Computed values

According to B2GP-PLYP-D3(BJ)//ωB97X-D3(BJ), the gas-phase ion-pair formation e⁻ + TiF4(OMe2) → TiF4⁻ + Me2O⁺ + e⁻ (remark: not checked against measurements) has a thermochemical threshold energy at 0 K of 8.87 eV. According to r2SCAN-D4//ωB97X-D3(BJ), the process IrClBr2(g) + e⁻ → IrClBr(g) + Br⁺(g) + 2e⁻ (remark: not checked against measurements) has a thermochemical threshold energy at 0 K of 14.12 eV. According to PBE0-D3(BJ)//ωB97X-D3(BJ), the gas-phase dissociative electron attachment e⁻ + AlH2Cl → AlH2 + Cl⁻ (remark: not checked against measurements) has a thermochemical threshold energy at 0 K of 1.48 eV. According to ωB97M-V//ωB97X-D3(BJ), the gas-phase ion-pair formation e⁻ + MoO2Cl(NEtMe) → MoOCl(NEtMe)⁺ + O⁻ + e⁻ (remark: not checked against measurements) has a thermochemical threshold energy at 0 K of 12.21 eV. At the r2SCAN-D4//ωB97X-D3(BJ) level, the gas-phase dissociative ionization e⁻ + CrH2 → CrH⁺ + H + 2 e⁻ (remark: not checked against measurements) shows a thermochemical threshold energy at 0 K of 9.99 eV. At the CCSD(T)//ωB97X-D3(BJ) level, the process InCl(PH3)(g) + e⁻ → In(PH3)(g) + Cl⁺(g) + 2e⁻ (remark: not checked against measurements) shows a thermochemical threshold energy at 0 K of 17.38 eV. According to PBE0-D3(BJ)//ωB97X-D3(BJ), the gas-phase dissociative electron attachment e⁻ + ZrF3(OH) → ZrF3 + OH⁻ (remark: not checked against measurements) has a thermochemical threshold energy at 0 K of 3.81 eV. According to CCSD(T)//ωB97X-D3(BJ), the reaction CFCl2I(g) + e⁻ → CFCl2⁺(g) + I⁻(g) + e⁻ (remark: not checked against measurements) has a thermochemical threshold energy at 0 K of 7.12 eV.